Relaxed structures from a DFT study of a free-standing (001) film of 2 cation layers cut from monoclinic (P21/c) Hf0.5Zr0.5O2; Hf and Zr in alternate planes, with 2 H2O taken up on each face per 27 Å² cell

They can include metastable forms, forms that only their symmetry keeps from distorting, and reference structures, such as a clean host or a free molecule. Many lattices were held, and may come from another functional. Learned potentials proposed many of the starting structures, and made any amorphous part.

A film (8 H, 2 Hf, 12 O and 2 Zr atoms), relaxed in r2SCAN+rVV10:
24
Lattice="5.1087 0 0 0 5.2076 0 0 0 21" pbc="T T F"
O 2.281 1.192 6.997
H 4.285 4.015 6.991
H 1.314 1.308 7.081
H 2.685 2.08 7.062
O 3.853 3.769 7.815
O 4.699 1.188 8.137
H 0.606 5.132 8.402
O 1.246 4.409 8.662
Hf 3.094 0.251 8.966
Zr 0.083 2.745 9.361
O 1.876 1.79 9.636
O 3.624 3.943 10.325
O 4.096 1.241 10.646
O 0.773 3.404 11.347
Hf 2.565 2.452 11.6
Zr 4.653 4.938 12.027
O 1.411 0.825 12.321
H 2.039 0.098 12.589
O 3.046 4.009 12.842
O 3.882 1.474 13.146
H 5.102 3.093 13.923
H 1.36 3.87 13.898
H 3.444 1.268 13.977
O 0.394 3.981 14.009
